r²SCAN predicts that TiV2Al4 intermetallic [I4/mmm, No. 139] has a density of states at the Fermi energy of 0.38 per eV per atom.
r²SCAN predicts that Ir2Al5 intermetallic [P6_3/mmc, No. 194] has an average volume of iridium atoms by Bader partitioning of 37.2 Å³ and an average volume of aluminum atoms by Bader partitioning of 6.7 Å³.
r2SCAN+rVV10 predicts that NH4TlCl3 [P1] has a ΔEf of -0.81 eV per atom.
r2SCAN+rVV10 gives C8H11Cl2O2PPd [P-1, No. 2] an average net Bader charge per Pd atom of 0.42 e, an average net Bader charge per H atom of 0.07 e, an average net Bader charge per C atom of -0.01 e, an average net Bader charge per P atom of 2.61 e, an average net Bader charge per O atom of -1.36 e and an average net Bader charge per Cl atom of -0.49 e.
r²SCAN predicts that BaYInO4 (barium yttrium indium oxide) [P2_1/c, No. 14] has a shear elastic modulus of 53.9 GPa, a Young's modulus E of 142 GPa, a Poisson's ratio of 0.31, a density of 6.26 g/cc, a bulk modulus under hydrostatic loading of 125 GPa and an elastic anisotropy index Aᵁ of 0.32.
r²SCAN gives TiMnSi [Pnma] a net magnetic moment μ of 0.00 Bohr magnetons per atom.
r2SCAN+rVV10 gives C8H10BrNO [P-1, No. 2] an elastic tensor component C45 of -2.1 GPa, an elastic tensor component C46 of 1.5 GPa and an elastic tensor component C56 of -0.7 GPa.
r²SCAN gives Ba2Pt6GaP (barium platinum gallium phosphide) [R-3m, No. 166] a Fermi-level DOS projected onto Ba 5d orbitals (per eV per Ba atom) of 0.17, a Fermi-level DOS projected onto Pt 5d orbitals (per eV per Pt atom) of 0.42, a Fermi-level DOS projected onto Ga 4s orbitals (per eV per Ga atom) of 0.004, a Fermi-level DOS projected onto Ga 4p orbitals (per eV per Ga atom) of 0.14 and a Fermi-level DOS projected onto P 3p orbitals (per eV per P atom) of 0.32.
r2SCAN+rVV10 predicts that CsYCuBr6 (cesium yttrium copper bromide) [P1, No. 1] has an electron mass 14° off the [110] direction of 3.7 mₑ, an electron mass 18° off the [1−11] direction of 5.9 mₑ and an electron effective mass along a direction 18° from the reciprocal axis c* of 46 mₑ.
r²SCAN predicts that FePt4CuGa2 intermetallic [P4/mmm, No. 123] has an optical absorption per unit volume of a small spherical particle in water between 400 and 700 nm of 17 μm²/μm³ and an optical absorption per unit volume of a small spherical particle in water between 700 and 1350 nm of 5.4 μm²/μm³.
r²SCAN predicts that Nb2FeSi2 (niobium iron silicide) [Immm, No. 71] has an elastic tensor component C11 of 287 GPa, an elastic tensor component C12 of 141 GPa, an elastic tensor component C13 of 129 GPa, an elastic tensor component C22 of 321 GPa, an elastic tensor component C23 of 130 GPa and an elastic tensor component C33 of 401 GPa.
HSE06 predicts that Ca2Cl2S2O8 [C2/m, No. 12] has a theoretical smallest direct gap of 3.97 eV and a theoretical band gap in the presence of spin-orbit coupling of 3.89 eV.
r²SCAN gives Sc4NiAu3 intermetallic [P4/mmm, No. 123] an imaginary dielectric function ε2 (interband only) at 3 eV of 7.6 and an imaginary dielectric function ε2 (interband only) at 5 eV of 8.5.
r²SCAN predicts that Mn6Cu4Sr8O15S4 [C2/m, No. 12] has a density of states at the Fermi energy of 0.058 per eV per atom.
r²SCAN predicts that ordered K1.5Na0.5PO3F [P-3m1, No. 164] has a number of electrons in occupied 3p states per K atom of 6.0, a centroid of the occupied K 3p PDOS (E_VBM = 0) of -11.46 eV, a number of electrons in occupied 3p states per P atom of 1.1, a centroid of the occupied P 3p PDOS (E_VBM = 0) of -4.64 eV, a number of electrons in occupied 2p states per O atom of 5.1 and a centroid of the occupied O 2p PDOS (E_VBM = 0) of -2.24 eV.
r2SCAN+rVV10 gives Bi2AsSe [P2/c, No. 13] a DOS(EF) (with SOC) of 0.37 per eV per atom.
r²SCAN predicts that Ba2PdAl3 intermetallic [P6_3/mmc, No. 194] has a bulk resistivity times mean free path along the axis where the product is largest of 20.9 ×10⁻¹⁶ Ω m².
HSE06 predicts that AlSb (aluminum antimonide) [P4_2/mnm, No. 136] has a theoretical smallest direct gap of 1.53 eV, a theoretical band gap in the presence of spin-orbit coupling of 1.13 eV and a theoretical smallest same-k valence-to-conduction gap with SOC of 1.30 eV. Experimentally, AlSb (phase not stated) has a band gap of 1.6 eV (indirect, approximate absorption edge, optical absorption). Experimentally, AlSb (zincblende, F-43m) has a smallest direct gap of 2.22 eV (298 K, electroreflectance).
r²SCAN predicts that MnPd6Sb (manganese palladium antimonide) [P4/mmm, No. 123] has a number of electrons in occupied 5p states per Sb atom of 3.0 and a mean energy of the filled antimony 5p states measured from the Fermi level of -4.92 eV.
r²SCAN gives Y5Pt2Au2 intermetallic [Cmce, No. 64] a L* of 80, a CIE 1976 a* coordinate of -2, a colour coordinate b* of 11 and a C* (CIELAB color) of 11.
r²SCAN predicts that EuIn2Pb intermetallic [P4/mmm, No. 123] has a net magnetic moment μ of 0.00 Bohr magnetons per atom.
r2SCAN+rVV10 predicts that Y3Sb2As [P-3m1, No. 164] has a real dielectric function ε1(633 nm) of 10 and an absorptive part ε2 of the complex permittivity for 633 nm light of 11.
r²SCAN predicts that CuSbBO5 [C2/c, No. 15] has a volume per atom of 10.4 Å³/atom.
r²SCAN gives In2Sn5 intermetallic [R-3m, No. 166] a DOS(EF) (with SOC) of 0.50 per eV per atom.
r²SCAN predicts that BaRuIrAs2 (barium ruthenium iridium arsenide) [I-4m2, No. 119] has a DOS(EF) (with SOC) of 0.42 per eV per atom.
r²SCAN gives LaMgAuGa2 intermetallic [Imm2, No. 44] a width of the photon-energy range with hyperbolic dispersion of 0.00 eV and an average interband ε₂ between 800 and 2500 nm of 29.
r²SCAN gives YNi5Ga7 [Imm2] a Fermi-level DOS projected onto Y 4d orbitals (per eV per Y atom) of 0.45, a Fermi-level DOS projected onto Ni 3d orbitals (per eV per Ni atom) of 0.50, a Fermi-level DOS projected onto Ga 4s orbitals (per eV per Ga atom) of 0.025 and a Fermi-level DOS projected onto Ga 4p orbitals (per eV per Ga atom) of 0.18.
r2SCAN shifted to the HSE06 gap predicts that Tb2Li3SbS6 [C2/m, No. 12] (remark: 4f levels left out) has a direct absorption onset at α = 1 μm⁻¹ of 3.13 eV, a theoretical absorption edge offset above Eg of 0.56 eV, a direct absorption onset at α = 10 μm⁻¹ of 3.26 eV, a coefficient of direct absorption for 589 nm light of 0.00 per μm and a theoretical maximum power conversion efficiency of a 0.5 μm thick solar cell from direct absorption of 3.1 %.
r²SCAN gives SrCa4La intermetallic [P4/mmm, No. 123] an on-site magnetic moment m_Sr of 0.05 μ_B and an on-site magnetic moment m_La of 0.61 μ_B.
r2SCAN+rVV10 predicts that La2CoZnSb (lanthanum cobalt zinc antimonide) [P4/mmm, No. 123] has a reflectivity (450 nm) of 48 %, a reflectivity (550 nm) of 45 %, a reflectivity (633 nm) of 48 % and a reflectivity (650 nm) of 48 %.
r²SCAN predicts that Pd6Au5Sn intermetallic [Immm, No. 71] has a Pd–Sn nearest-neighbor distance of 2.71 Å and a Pd–Au nearest-neighbor distance of 2.76 Å.
r2SCAN+rVV10 gives Tl4GaI5 (thallium gallium iodide) [I4, No. 79] an average net Bader charge per Tl atom of 0.58 e, an average net Bader charge per Ga atom of 0.57 e and an average net Bader charge per I atom of -0.58 e.